crystal; symmetry; case; functional; remark; result
Li4Si2S5O; Cm, No. 8; -; r²SCAN; -; average volume per atom 17.6 Å³ per atom
VPd6In; P4/mmm; -; optB88-vdW; doubtful: it includes the strain energy of another functional's geometry; E_f -0.35 eV per atom
SiP2O6F2; P-3, No. 147; +1.5% biaxial strain in the (0001) plane, other dimensions held; HSE06+D3; -; "calculated smallest direct gap 8.615 eV; E(ε) − E(0) 1.716 meV/atom; mean biaxial stress (tension positive) 2.191 GPa"
B3 BeS; -; +2% biaxial strain in the (001) plane, other dimensions held; r²SCAN; -; electron effective mass m* 0.38 m_e